Within HSE, Pca2_1 Hf0.5Zr0.5O2:(La,Ge) with 6.25% La and 3.12% Ge on the cation sublattice and 1.56% charge-compensating V_O on the O sublattice (stress-free, one quasi-random Zr15Hf14La2GeO63 cell) (remark: not checked against measurements) is found to have a lattice constant a of 5.295 Å, a lattice constant b of 5.092 Å and a lattice constant c of 5.121 Å.